LaIrPoO6 (P312, no. 149)
functional: PET-MAD-S 1.6 (machine-learned potential)
B0: 116 GPa

ZnLaSn (I4/mmm)
functional: DFT-PBEsol
B0: 62 GPa

Au2PdSn (I-4m2, no. 119)
functional: MACE-MPA-0 (machine-learned potential)
B0: 109 GPa

Sn2Pb2CGe3 (Pmm2)
functional: DFT-PBEsol
B0: 55 GPa

Ir3Ga2Al (P4/mmm, no. 123)
functional: MACE-MPA-0 (machine-learned potential)
B0: 251 GPa

Li2TlSbO4 (I-42m)
functional: DFT-HSE06
B0: 52 GPa

Sr2Cu2SSeF2 (P4mm, no. 99)
functional: DFT-PBEsol
B0: 71 GPa

Sr2NiCuP2 (P-6m2, no. 187)
functional: DFT-HSE06
B0: 75 GPa

AgBF4 (silver tetrafluoroborate) (Cmcm, no. 63)
functional: DFT-PBEsol
B0: 32 GPa

Ta2MoRh (P4/mmm, no. 123)
functional: PET-OMat-S (machine-learned potential)
B0: 224 GPa

Rb2NaCaF6 (Fm-3m, no. 225)
functional: DFT-HSE06
B0: 33 GPa

Sc2Ni2GeSi (P-6m2)
functional: DFT-r2SCAN
B0: 128 GPa

HfZrCr3Mo (R3m)
functional: DFT-PBEsol
B0: 200 GPa

HfTaNiSi3 (Amm2)
functional: HSE12s
B0: 159 GPa

TiPdGe (F-43m)
functional: DFT-HSE06
B0: 152 GPa

CsKCa2Sb2 (P4mm)
functional: PET-OMAD-S+D3(BJ) (machine-learned potential)
B0: 22 GPa

CaH4O2BrCl (Cm, no. 8)
functional: MACE-MPA-0 (machine-learned potential)
remark: doubtful
B0: 21 GPa

MgScIrPt (F-43m, no. 216)
functional: DFT-PBEsol
B0: 157 GPa

Ba2CaTe3 (P-3m1, no. 164)
functional: DFT-PBEsol
B0: 35 GPa

Ti2HfBi (P4/mmm, no. 123)
functional: PET-OMat-S (machine-learned potential)
B0: 99 GPa

Ta4ZnAlN2 (P-6m2, no. 187)
functional: DFT-PBEsol
B0: 222 GPa

Mn2NiPt9 (P-3m1)
functional: DFT-PBEsol
B0: 254 GPa

Sn5SSe4 (C2/m)
functional: DFT-PBEsol
B0: 57 GPa

GaSeS (Pmna, no. 53)
functional: PET-OMat-S (machine-learned potential)
B0: 24 GPa

MgLi2SiSe4 (Pmn21, no. 31)
functional: DFT-HSE06
B0: 36 GPa

PNSe (P32, no. 145)
functional: DFT (LDA)
B0: 48 GPa

KHgSb (P63/mmc, no. 194)
functional: DFT-PBEsol
B0: 24 GPa

PbRuTeO6 (P312)
functional: DFT-PBEsol
B0: 100 GPa

cotunnite (lead chloride) (Pnma, no. 62), pressure: 2 GPa
functional: PET-OMAD-S (machine-learned potential)
B0: 40 GPa
observed: PbCl2 (orthorhombic, Pnma) at ambient pressure: bulk modulus 28.94 GPa (298 K, adiabatic, Hill average of single-crystal constants, Brillouin scattering elastic constants)

Pt2B (Pnnm, no. 58)
functional: PET-OMAD-S (machine-learned potential)
B0: 239 GPa

Ta4Nb4NiPd3 (I4mm, no. 107)
functional: MACE-MPA-0 (machine-learned potential)
B0: 195 GPa

RhCu2Mg3 (P4/mmm)
functional: MACE-MPA-0 (machine-learned potential)
B0: 76 GPa